Calculated properties

| formula | space group | method | result |
|---|---|---|---|
| Tl3Ce2BiSe6 | C2/m | r2SCAN+rVV10 | me* along [10−1] 0.15 m_0; electron effective mass at 5° from [101] 0.50 m_0; electron effective mass me* along the b direction 0.63 m_0 |
| ScZr2P3 | Pnma | r2SCAN | interband ε2 at 3 eV 12; interband ε2 at 5 eV 9.6 |
| SrRh6Sn3Sb | P-6m2 | r2SCAN | average volume per atom 18.5 A^3/atom |
| BaPdCuSb2 | P4/nmm | r2SCAN | mean interband ε″ (800–2500 nm) 24 |